Calculated properties

Formula	Symmetry	System	Theory	Remark	Result
α-cristobalite SiO2(101) at a hydroxyl coverage of 4.9 nm⁻² (one OH per silanol Si)	-	reaction O-Y(C5H5)2* + H2O → O-Y(C5H5)(OH)* + CpH (co-reactant's ligand exchange; following O-H* + YCp3 → O-Y(C5H5)2* + CpH; the grafted Y is bonded to one O and one OH of the surface), calculated in a cell of 1.63 square nanometers	HSE06-D3(BJ)//r2SCAN+rVV10 with a ωB97M-V cluster correction	not checked against measurements; includes a rearrangement of the surface	binding energy of the reactant to the surface (negative if bound) -1.01 eV
tetragonal (P42/nmc) ZrO2 with Ca on 6.25% of the cation sites and W on 6.25% of the cation sites	-	stress-free, one quasi-random Zr28Ca2W2O64 cell	r2SCAN+rVV10	this method missed its lab check	energy relative to the polar o-phase (Pca2_1) -7.6 meV per formula unit
RuO2	P42/mnm	rutile-type structure, in tension along [100], other stresses relaxed	DFT-r2SCAN	-	tensile modulus at low strain 95 GPa
rhombohedral LaAlO3	R-3c	Sn dopant on an Al site (Sn(Al)), net spin moment: 1 μB for charge 0, 0 μB for charge -1	DFT-HSE06	one charge is never the lowest (negative U); such values missed their lab check	Franck–Condon shift dFC in charge state 0, from the geometry of charge state -1 1.47 eV; Huang–Rhys factor on the q = 0 potential energy surface, starting from the q = -1 structure 46; effective harmonic phonon energy of the q = 0 potential energy curve in the 0/-1 configuration coordinate diagram 28 meV; effective harmonic phonon energy of the q = -1 potential energy curve in the 0/-1 configuration coordinate diagram 32 meV; spectral width of the emission at T = 0 K (h⁺ capture, initial q = -1) 0.57 eV
C-type Dy2O3	-	K dopant on a Dy site (K(Dy)), Wyckoff 8a site, 6-fold coordinated by O, mean neighbour distance 2.28 Å	DD-RSH-CAM	a further charge may be stable	q_max (stable charge states) 0.00 e; lowest stable charge state q -2 e
adsorbed B atom on the Cu(100) surface	-	boron in the energetically favored site, area density 1.7 nm⁻²	rev-vdW-DF2	-	wavenumber ν̃ of the lowest of three localised boron vibrations in a static lattice 286 cm-1; frequency ν of the second stiffest of the three localized B modes with the host held fixed 599 cm-1; B vibrational frequency (highest of three modes, frozen lattice) 603 cm-1
zinc-blende GaSb	F-43m	O on Sb's site, in its lowest form at each charge	DD-r2SCAN	not checked against measurements	relaxation volume in charge state +1 with the Fermi level at the valence band maximum -21.9 Å³; relaxation volume in charge state +1 with the Fermi level at the conduction band minimum 1.3 Å³; linear strain dependence of the formation energy under in-plane biaxial tension on (001), defect charge +1, Fermi level pinned at the valence band edge 87 meV/%; rate of change of the formation energy with uniaxial-stress tensile strain along [110], q = +1, Fermi energy at the valence band edge, lowest value over orientations -1 meV/%; max ∂E_form/∂ε for [110] uniaxial stress, tension positive, maximum taken over orientations, charge state q = +1, εF = VBM 85 meV/%
wurtzite-type GaN with zinc substituted on 16.7% and tin on 16.7% of the cation sites	-	zero pressure, single Ga32Zn8Sn8N48 SQS realization, lowest switching path found with all atoms free to move independently, 48 f.u.	HSE06 on r2SCAN+rVV10 geometries	-	calculated bandgap (at the transition state) 1.5 eV